Within SCAN+rVV10, a (101) thin film of Nb₅Al₃ (thickness of about 11 Å, with substitution of the outermost Nb by Ta) is found to have an electron work function of 4.46 eV.
Within PBEsol, a Ga dopant on a Zn site (site 2 of 4) in Hg₃Zn₄Te₇ (P1, triclinic) (substituted fraction x = 1/8) (remark: doubtful) is found to have a ΔE_sub of 0.76 eV.
B substituting for C (site 3 of 3) in KHgC3N3S3 (P21/m) (1 in 12) was studied in MS1, where its total magnetic moment per cell equals 1 Bohr magnetons and its max. atomic spin moment m_s equals 0.469 Bohr magnetons.
A sheet of VPt3S4Se4 (Pm) (1 layer) was studied in vdW-DF, where its magnetic moment per atom equals 0.08 μB/atom.